Relaxed structures from a DFT study of the reaction O-H* + Ti(C5Me5)(OMe)3 → O-Ti(C5Me5)(OMe)2* + MeOH (first ligand exchange) on hydroxylated anatase TiO2(001), with 4.7 terminal OH per nm²

They can include metastable forms and reference structures, such as a clean host or a free molecule. Learned potentials proposed many of the starting structures, and made any amorphous part.

A slab (C12H32O80Ti37), relaxed in r2SCAN+rVV10 with the first 63 atoms held:
161
Lattice="11.3252 0 0 0 11.3252 0 0 0 32.5" pbc="T T F"
H 8.209 0.358 6
H 1.219 0.565 6.51
H 5.074 3.08 6.616
O 7.602 0.597 6.709
H 11.316 2.146 6.725
O 0.296 0.587 6.818
O 3.492 0.589 6.821
H 3.692 1.567 6.768
H 7.426 2.144 6.76
O 11.254 3.138 6.787
O 4.137 3.077 6.883
O 7.269 3.125 6.881
O 0.017 5.879 7.621
O 3.733 5.895 7.627
O 7.56 5.909 7.598
O 11.28 9.149 7.622
O 3.805 9.166 7.598
O 7.571 9.197 7.658
Ti 11.31 4.165 8.206
Ti 3.755 10.856 8.22
Ti 7.536 10.867 8.233
Ti 3.772 4.221 8.28
Ti 7.527 4.213 8.252
Ti 11.322 10.812 8.269
Ti -0.001 7.499 8.414
Ti 3.772 7.538 8.405
Ti 7.549 7.511 8.417
O 5.666 11.151 8.643
O 1.909 3.917 8.657
O 9.411 4.004 8.693
O 9.453 11.131 8.65
O 5.644 4.198 8.778
O 5.663 7.532 8.775
O 9.434 7.519 8.785
O 1.884 7.566 8.78
O 1.871 10.9 8.752
O 3.765 3.738 10.233
O 7.541 3.722 10.218
O 11.323 3.737 10.187
O 7.551 11.246 10.197
O 11.315 11.25 10.237
O 3.781 11.277 10.204
O 3.774 7.502 10.328
O 7.546 7.479 10.333
O 11.324 7.494 10.337
Ti 1.874 3.714 10.639
Ti 9.431 3.734 10.633
Ti 5.655 11.305 10.639
Ti 9.438 11.298 10.65
Ti 5.659 3.75 10.664
Ti 1.887 7.501 10.727
Ti 5.658 7.518 10.728
Ti 9.437 7.509 10.728
Ti 1.89 11.271 10.658
O 1.876 1.839 11.058
O 5.665 1.846 11.06
O 9.434 1.844 11.06
O 1.883 5.615 11.093
O 5.657 5.631 11.125
O 9.435 5.617 11.103
O 1.894 9.389 11.119
O 5.66 9.404 11.093
O 9.427 9.398 11.096
O 5.64 11.295 12.622
O 9.426 11.287 12.616
O 1.881 3.728 12.675
O 5.664 3.729 12.692
O 9.418 3.724 12.684
O 1.879 7.514 12.662
O 5.676 7.516 12.701
O 9.426 7.505 12.696
O 1.89 11.292 12.653
Ti 1.886 9.416 13.036
Ti 5.658 9.415 13.03
Ti 9.428 9.407 13.027
Ti 5.64 1.841 13.105
Ti 9.415 1.841 13.085
Ti 1.877 1.86 13.102
Ti 1.886 5.615 13.089
Ti 5.685 5.591 13.128
Ti 9.429 5.583 13.131
O 3.772 9.408 13.429
O 7.545 9.444 13.424
O 11.319 9.416 13.422
O 3.752 1.841 13.546
O 7.534 1.834 13.526
O 11.311 1.824 13.512
O 3.794 5.624 13.534
O 11.321 5.597 13.544
O 7.549 5.623 13.598
O 5.65 1.547 15.031
O 9.427 1.489 15.001
O 1.901 6.101 14.956
O 1.883 9.387 14.987
O 5.661 9.43 14.978
O 9.43 9.42 14.978
O 1.845 1.663 15.074
O 9.458 5.798 15.112
O 5.651 5.76 15.155
Ti 7.545 9.42 15.346
Ti 11.32 9.405 15.337
Ti 3.771 9.412 15.35
Ti 3.76 1.406 15.532
Ti 7.532 1.39 15.495
Ti 11.3 1.392 15.473
Ti 0.025 6.085 15.502
Ti 3.77 6.096 15.473
Ti 7.563 6.049 15.602
O 3.819 7.766 16.139
O 7.544 7.759 16.128
O 11.299 7.776 16.132
O 0.004 11.049 16.136
O 3.74 11.032 16.157
O 7.541 11.026 16.176
O 3.795 2.443 16.949
O 7.616 2.508 16.857
O 11.067 2.556 16.877
H 0.209 4.039 16.92
O 0.44 5.014 16.879
O 3.314 4.964 16.858
H 3.655 3.432 16.971
H 7.572 3.492 16.961
H 2.342 4.965 17.018
O 7.66 5.116 17.132
H 10.211 2.68 17.328
H 5.927 7.479 18.053
H 5.302 3.972 18.347
H 4.798 6.145 18.306
O 9.722 6.681 18.606
H 10.196 8.679 18.588
H 0.237 7.553 18.696
Ti 8.525 5.37 18.823
C 5.452 6.85 18.811
O 9.638 3.903 18.937
C 10.537 7.734 19.026
H 6.176 2.739 19.237
H 0.047 2.885 19.349
C 5.655 3.692 19.337
H 4.82 7.507 19.417
H 7.765 8.688 19.446
H 0.137 4.642 19.572
C 10.819 3.762 19.694
C 6.446 6.148 19.669
C 6.53 4.749 19.919
H 4.77 3.524 19.96
H 10.521 7.829 20.117
C 7.464 6.79 20.414
C 7.655 8.27 20.449
H 8.294 2.515 20.619
H 10.59 3.631 20.756
C 7.59 4.532 20.84
H 6.78 8.751 20.897
H 8.528 8.561 21.029
C 8.183 5.793 21.136
C 7.954 3.199 21.401
H 10.304 5.938 21.587
H 7.086 2.743 21.884
H 8.746 3.277 22.145
C 9.327 6.035 22.07
H 9.275 7.038 22.496
H 9.309 5.325 22.898

A slab (C12H32O80Ti37), relaxed in r2SCAN+rVV10 with the first 63 atoms held:
161
Lattice="11.3252 0 0 0 11.3252 0 0 0 32.5" pbc="T T F"
H 8.209 0.358 6
H 1.219 0.565 6.51
H 5.074 3.08 6.616
O 7.602 0.597 6.709
H 11.316 2.146 6.725
O 0.296 0.587 6.818
O 3.492 0.589 6.821
H 3.692 1.567 6.768
H 7.426 2.144 6.76
O 11.254 3.138 6.787
O 4.137 3.077 6.883
O 7.269 3.125 6.881
O 0.017 5.879 7.621
O 3.733 5.895 7.627
O 7.56 5.909 7.598
O 11.28 9.149 7.622
O 3.805 9.166 7.598
O 7.571 9.197 7.658
Ti 11.31 4.165 8.206
Ti 3.755 10.856 8.22
Ti 7.536 10.867 8.233
Ti 3.772 4.221 8.28
Ti 7.527 4.213 8.252
Ti 11.322 10.812 8.269
Ti -0.001 7.499 8.414
Ti 3.772 7.538 8.405
Ti 7.549 7.511 8.417
O 5.666 11.151 8.643
O 1.909 3.917 8.657
O 9.411 4.004 8.693
O 9.453 11.131 8.65
O 5.644 4.198 8.778
O 5.663 7.532 8.775
O 9.434 7.519 8.785
O 1.884 7.566 8.78
O 1.871 10.9 8.752
O 3.765 3.738 10.233
O 7.541 3.722 10.218
O 11.323 3.737 10.187
O 7.551 11.246 10.197
O 11.315 11.25 10.237
O 3.781 11.277 10.204
O 3.774 7.502 10.328
O 7.546 7.479 10.333
O 11.324 7.494 10.337
Ti 1.874 3.714 10.639
Ti 9.431 3.734 10.633
Ti 5.655 11.305 10.639
Ti 9.438 11.298 10.65
Ti 5.659 3.75 10.664
Ti 1.887 7.501 10.727
Ti 5.658 7.518 10.728
Ti 9.437 7.509 10.728
Ti 1.89 11.271 10.658
O 1.876 1.839 11.058
O 5.665 1.846 11.06
O 9.434 1.844 11.06
O 1.883 5.615 11.093
O 5.657 5.631 11.125
O 9.435 5.617 11.103
O 1.894 9.389 11.119
O 5.66 9.404 11.093
O 9.427 9.398 11.096
O 5.651 11.283 12.595
O 9.454 11.301 12.642
O 1.862 3.721 12.674
O 5.666 3.722 12.696
O 9.438 3.726 12.681
O 1.881 7.507 12.677
O 5.659 7.518 12.696
O 9.418 7.512 12.683
O 1.878 11.294 12.657
Ti 1.879 9.411 13.037
Ti 5.66 9.407 13.027
Ti 9.433 9.418 13.028
Ti 5.66 1.825 13.072
Ti 1.876 1.856 13.116
Ti 9.462 1.87 13.111
Ti 1.868 5.604 13.101
Ti 5.656 5.589 13.124
Ti 9.416 5.605 13.122
O 3.77 9.413 13.425
O 7.546 9.427 13.421
O 11.32 9.383 13.425
O 7.57 1.823 13.514
O 3.77 1.854 13.524
O 3.762 5.62 13.533
O 11.309 5.612 13.545
O 11.324 1.829 13.581
O 7.528 5.617 13.568
O 5.675 1.339 14.932
O 1.878 5.966 15.021
O 1.88 9.406 14.988
O 5.66 9.44 14.977
O 9.435 9.413 14.976
O 1.908 1.665 15.091
O 9.427 1.717 15.13
O 5.621 5.812 15.103
O 9.426 5.902 15.056
Ti 3.773 9.409 15.339
Ti 7.546 9.408 15.345
Ti 11.32 9.392 15.346
Ti 3.801 1.39 15.484
Ti 7.543 1.384 15.455
Ti 3.751 6.085 15.488
Ti 11.308 6.081 15.509
Ti 0.013 1.429 15.595
Ti 7.538 6.077 15.552
O 3.78 7.763 16.129
O 7.524 7.786 16.146
O 3.752 11.034 16.142
O 7.592 11.049 16.145
O 11.318 11.052 16.138
O 11.309 7.781 16.163
O 4.223 2.494 16.831
O 7.067 2.548 16.802
H 3.973 3.465 16.9
O 3.518 4.942 16.911
O 0.076 4.981 16.888
H 6.093 2.552 16.954
H 0.04 3.996 16.978
H 7.427 4.078 16.99
O 7.569 5.065 16.99
O 0.123 2.362 17.122
H 2.656 4.824 17.351
H 9.627 0.048 17.989
H 8.581 1.452 18.227
H 9.186 3.626 18.348
O 2.183 0.777 18.603
H 2.611 10.094 18.561
C 9.176 0.701 18.74
H 4.002 11.186 18.708
Ti 0.978 2.079 18.821
O 2.097 3.538 18.962
C 2.966 11.023 19.018
H 8.485 0.083 19.324
H 3.9 4.462 19.295
H 0.087 10.09 19.298
C 9.485 3.823 19.376
H 10.018 4.775 19.377
C 10.191 1.333 19.626
H 3.884 2.716 19.606
C 3.3 3.639 19.692
C 10.32 2.719 19.927
H 8.568 3.953 19.959
H 2.933 10.916 20.106
C 11.319 10.467 20.32
C 11.18 0.627 20.351
H 3.097 3.841 20.749
H 0.815 4.869 20.746
H 10.43 9.997 20.75
C 0.054 2.862 20.863
H 0.857 10.117 20.884
C 0.601 1.572 21.115
C 0.469 4.149 21.492
H 2.643 1.772 21.813
H 10.952 4.602 22.021
H 1.91 0.202 22.121
C 1.708 1.271 22.073
H 1.271 3.999 22.215
H 1.44 1.597 23.082

A slab (C12H32O80Ti37), relaxed in r2SCAN+rVV10 with the first 63 atoms held:
161
Lattice="11.3252 0 0 0 11.3252 0 0 0 32.5" pbc="T T F"
H 8.209 0.358 6
H 1.219 0.565 6.51
H 5.074 3.08 6.616
O 7.602 0.597 6.709
H 11.316 2.146 6.725
O 0.296 0.587 6.818
O 3.492 0.589 6.821
H 3.692 1.567 6.768
H 7.426 2.144 6.76
O 11.254 3.138 6.788
O 4.137 3.077 6.883
O 7.269 3.125 6.881
O 0.017 5.879 7.621
O 3.733 5.895 7.627
O 7.56 5.909 7.598
O 11.28 9.149 7.622
O 3.805 9.166 7.598
O 7.571 9.197 7.658
Ti 11.31 4.165 8.206
Ti 3.755 10.856 8.22
Ti 7.536 10.867 8.233
Ti 3.772 4.221 8.28
Ti 7.527 4.213 8.252
Ti 11.322 10.812 8.269
Ti -0.001 7.499 8.414
Ti 3.772 7.538 8.405
Ti 7.549 7.511 8.417
O 9.453 11.131 8.65
O 5.666 11.151 8.643
O 1.91 3.917 8.657
O 9.411 4.004 8.693
O 5.644 4.198 8.778
O 5.663 7.532 8.775
O 9.434 7.519 8.785
O 1.884 7.566 8.78
O 1.871 10.9 8.752
O 3.765 3.738 10.233
O 7.541 3.722 10.218
O 11.323 3.737 10.187
O 7.551 11.246 10.197
O 11.315 11.25 10.237
O 3.781 11.277 10.204
O 3.774 7.502 10.328
O 7.546 7.479 10.333
O 11.324 7.494 10.337
Ti 1.874 3.714 10.639
Ti 9.431 3.734 10.633
Ti 5.655 11.305 10.639
Ti 9.438 11.298 10.65
Ti 5.659 3.75 10.664
Ti 1.887 7.501 10.727
Ti 5.658 7.518 10.728
Ti 9.437 7.51 10.728
Ti 1.89 11.271 10.658
O 1.876 1.839 11.058
O 5.665 1.846 11.06
O 9.434 1.844 11.06
O 1.883 5.615 11.093
O 5.657 5.632 11.125
O 9.435 5.617 11.103
O 1.894 9.389 11.119
O 5.66 9.404 11.093
O 9.427 9.398 11.096
O 5.641 11.296 12.623
O 9.427 11.287 12.616
O 1.884 3.728 12.675
O 5.665 3.729 12.692
O 9.417 3.725 12.683
O 1.88 7.514 12.662
O 5.677 7.515 12.701
O 9.427 7.505 12.696
O 1.89 11.292 12.653
Ti 1.887 9.416 13.036
Ti 5.659 9.416 13.03
Ti 9.429 9.407 13.027
Ti 5.64 1.841 13.107
Ti 9.416 1.841 13.085
Ti 1.877 1.86 13.102
Ti 1.888 5.616 13.088
Ti 5.686 5.592 13.128
Ti 9.431 5.584 13.131
O 3.772 9.408 13.429
O 7.545 9.444 13.424
O 11.32 9.416 13.422
O 3.753 1.84 13.546
O 7.534 1.833 13.528
O 11.311 1.827 13.512
O 3.795 5.625 13.535
O 11.322 5.596 13.543
O 7.549 5.624 13.599
O 9.429 1.489 15.001
O 5.65 1.552 15.034
O 1.902 6.101 14.956
O 1.884 9.387 14.988
O 5.661 9.429 14.978
O 9.43 9.419 14.978
O 1.845 1.657 15.071
O 9.459 5.8 15.111
O 5.651 5.758 15.157
Ti 7.546 9.419 15.345
Ti 11.321 9.406 15.337
Ti 3.772 9.411 15.35
Ti 3.76 1.404 15.531
Ti 7.534 1.39 15.496
Ti 11.3 1.393 15.476
Ti 0.026 6.086 15.5
Ti 3.771 6.096 15.474
Ti 7.564 6.048 15.603
O 3.821 7.766 16.14
O 7.543 7.758 16.129
O 11.299 7.776 16.13
O 0.003 11.049 16.137
O 3.743 11.031 16.157
O 7.541 11.027 16.174
O 3.781 2.442 16.947
O 7.625 2.506 16.859
O 11.075 2.556 16.879
H 0.212 4.043 16.92
O 0.437 5.019 16.881
O 3.311 4.968 16.861
H 3.644 3.43 16.975
H 7.585 3.491 16.96
H 2.34 4.973 17.02
O 7.665 5.115 17.132
H 10.227 2.686 17.345
H 5.927 7.45 18.084
H 5.403 3.947 18.196
H 4.756 6.158 18.357
H 10.036 8.733 18.502
O 9.671 6.717 18.634
H 0.137 7.69 18.671
Ti 8.517 5.367 18.83
O 9.671 3.93 18.923
C 5.444 6.84 18.851
C 10.428 7.835 18.992
H 6.091 2.688 19.203
C 5.628 3.674 19.225
H 0.132 3 19.319
H 4.848 7.521 19.468
H 0.109 4.746 19.638
H 4.672 3.586 19.75
C 10.845 3.823 19.697
C 6.425 6.1 19.692
H 7.728 8.67 19.657
C 6.507 4.689 19.872
H 10.406 7.993 20.075
H 8.3 2.433 20.471
C 7.434 6.7 20.48
C 7.622 8.173 20.624
H 10.602 3.621 20.745
C 7.555 4.423 20.793
H 6.748 8.615 21.113
C 8.147 5.666 21.156
H 8.495 8.417 21.227
C 7.918 3.06 21.28
H 10.142 6.347 21.647
H 7.04 2.562 21.698
H 8.678 3.098 22.06
C 9.27 5.886 22.118
H 9.601 4.95 22.565
H 8.957 6.547 22.931

A slab (C12H32O80Ti37), relaxed in r2SCAN+rVV10 with the first 63 atoms held:
161
Lattice="11.3252 0 0 0 11.3252 0 0 0 32.5" pbc="T T F"
H 8.209 0.358 6
H 1.219 0.565 6.51
H 5.074 3.08 6.616
O 7.602 0.597 6.709
H 11.316 2.146 6.725
O 0.296 0.587 6.818
O 3.492 0.589 6.821
H 3.692 1.567 6.768
H 7.426 2.144 6.76
O 11.254 3.138 6.787
O 4.137 3.077 6.883
O 7.269 3.125 6.881
O 0.017 5.879 7.621
O 3.733 5.895 7.627
O 7.56 5.909 7.598
O 11.28 9.149 7.622
O 3.805 9.166 7.598
O 7.571 9.197 7.658
Ti 11.31 4.165 8.206
Ti 3.755 10.856 8.22
Ti 7.536 10.867 8.233
Ti 3.772 4.221 8.28
Ti 7.527 4.213 8.252
Ti 11.322 10.812 8.269
Ti -0.001 7.499 8.414
Ti 3.772 7.538 8.405
Ti 7.549 7.511 8.417
O 5.666 11.151 8.643
O 1.909 3.917 8.657
O 9.411 4.004 8.693
O 9.453 11.131 8.65
O 5.644 4.198 8.778
O 5.663 7.532 8.775
O 9.434 7.519 8.785
O 1.884 7.566 8.78
O 1.871 10.9 8.752
O 3.765 3.738 10.233
O 7.541 3.722 10.218
O 11.323 3.737 10.187
O 7.551 11.246 10.197
O 11.315 11.25 10.237
O 3.781 11.277 10.204
O 3.774 7.502 10.328
O 7.546 7.479 10.333
O 11.324 7.494 10.337
Ti 1.874 3.714 10.639
Ti 9.431 3.734 10.633
Ti 5.655 11.305 10.639
Ti 9.438 11.298 10.65
Ti 5.659 3.75 10.664
Ti 1.887 7.501 10.727
Ti 5.658 7.518 10.728
Ti 9.437 7.509 10.728
Ti 1.89 11.271 10.658
O 1.876 1.839 11.058
O 5.665 1.846 11.06
O 9.434 1.844 11.06
O 1.883 5.615 11.093
O 5.657 5.631 11.125
O 9.435 5.617 11.103
O 1.894 9.389 11.119
O 5.66 9.404 11.093
O 9.427 9.398 11.096
O 1.897 11.271 12.608
O 5.659 11.302 12.635
O 9.425 11.302 12.649
O 1.874 3.715 12.678
O 5.693 3.727 12.692
O 9.41 3.73 12.68
O 1.891 7.498 12.694
O 5.625 7.519 12.695
O 9.469 7.521 12.664
Ti 1.893 9.393 13.044
Ti 5.632 9.42 13.032
Ti 9.448 9.424 13.025
Ti 1.907 1.813 13.075
Ti 5.637 1.851 13.122
Ti 9.432 1.881 13.107
Ti 1.893 5.576 13.121
Ti 5.641 5.599 13.115
Ti 9.456 5.621 13.092
O 0.001 9.426 13.436
O 3.766 9.435 13.447
O 7.545 9.371 13.406
O 11.303 1.833 13.518
O 3.776 1.879 13.515
O 0.001 5.595 13.537
O 7.546 5.655 13.516
O 7.561 1.796 13.577
O 3.778 5.603 13.572
O 1.864 1.268 14.916
O 9.431 6.044 14.988
O 1.877 9.42 15.003
O 5.668 9.446 14.977
O 9.428 9.371 14.972
O 5.667 1.642 15.085
O 5.695 5.798 15.101
O 1.869 5.856 15.075
O 9.447 1.802 15.151
Ti 7.545 9.381 15.3
Ti 7.548 6.073 15.443
Ti 3.761 9.412 15.395
Ti 11.322 9.411 15.363
Ti 0.027 1.394 15.457
Ti 3.734 1.378 15.541
Ti 7.54 1.438 15.521
Ti 11.318 6.101 15.503
Ti 3.77 6.051 15.565
O 7.62 11.088 16.039
O 7.511 7.751 16.113
O 0.004 7.787 16.17
O 3.808 7.758 16.17
O 11.224 11.056 16.153
O 3.796 10.979 16.252
O 3.354 2.517 16.728
O 0.569 2.564 16.768
O 7.922 4.823 16.789
H 1.558 2.592 16.869
H 0.077 4.049 16.895
H 3.638 3.981 16.921
H 8.886 4.815 16.944
O 11.071 4.994 16.877
O 3.766 4.992 16.958
H 7.533 3.366 17.103
O 7.395 2.364 17.204
H 5.636 9.759 17.55
H 9.771 2.924 17.997
H 9.369 0.15 18.09
H 7.119 9.742 18.534
C 6.082 10.094 18.489
O 6.008 0.159 18.554
Ti 6.627 1.781 18.985
C 9.723 3.274 19.027
H 9.508 4.342 19.026
C 9.597 0.165 19.16
H 10.64 0.481 19.244
O 5.192 2.807 19.15
H 3.196 3.189 19.269
H 5.516 9.639 19.306
H 10.729 3.144 19.437
H 4.25 4.606 19.397
H 9.528 10.465 19.524
C 4.14 3.558 19.68
C 8.731 2.507 19.821
C 8.7 1.085 19.921
H 7.465 5.026 19.864
C 7.717 3.043 20.655
C 7.68 0.745 20.844
H 4.115 3.47 20.771
C 7.4 4.494 20.816
H 7.784 9.92 20.786
H 6.393 4.641 21.203
C 7.057 1.95 21.282
H 6.262 10.553 21.411
C 7.34 10.72 21.376
H 8.098 4.973 21.509
H 5.091 1.413 21.998
C 5.959 2.008 22.293
H 7.713 10.622 22.4
H 5.623 3.03 22.462
H 6.305 1.614 23.253
